Calculated properties

| crystal | space group | system | functional | mean density of states in a window of roughly ±0.4 eV centred on EF [states/eV per atom] |
|---|---|---|---|---|
| intermetallic Ru2PtGa3 | #123 | neutral gallium-on-ruthenium antisite defect (Ga_Ru), 24-atom cell | r2SCAN | 0.290 |